r2SCAN-L gives Hf1 S2 Se2 Sn1 (Cm, #8) (remark: doubtful: it includes the strain energy of another functional's geometry) a formation enthalpy of -0.99 eV per atom.
GGA-PBEsol predicts that Ca1 Hf1 O6 Pb2 (F-43m, #216) (remark: doubtful: two programs disagree under PBEsol) has a formation enthalpy of -2.11 eV per atom.
r²SCAN gives Cr3Ni2 (P4/mmm) (remark: doubtful) a formation enthalpy of 0.13 eV per atom.
SOGGA gives C2 Mg1 Zr3 (P6_3/mmc, #194) a formation enthalpy of -0.66 eV per atom.
HSE predicts that K1 P2 Pb2 Rb1 (P3m1, #156) has a formation enthalpy of -0.31 eV per atom.
GGA-PBEsol gives La2NiAuGe4 (Amm2) a formation enthalpy of -0.77 eV per atom.
GGA-PBEsol gives Ti2Cr6C4AsP3 (Cm) a formation enthalpy of -0.47 eV per atom.
HSE gives Ca3In2O6 (I4/mmm) a formation enthalpy of -2.17 eV per atom.
GGA-PBEsol gives Ag2 Al1 Ga1 Ge1 O6 (C2, #5) a formation enthalpy of -1.66 eV per atom.
HSE gives Ca1 Ni1 O2 (P4/mmm, #123) a formation enthalpy of -2.08 eV per atom.
r²SCAN gives Ta1 W3 (Immm, #71) a formation enthalpy of -0.09 eV per atom.
r²SCAN gives Al3 Ni1 Pt2 (I-42d, #122) a formation enthalpy of -0.71 eV per atom.